Computed values

Calculations on Fe3Co3Cu4 (P3m1) (on the lattice of Fe3Co3Pd4) with r²SCAN+rVV10 yield a net magnetization of 1.5 μB per atom.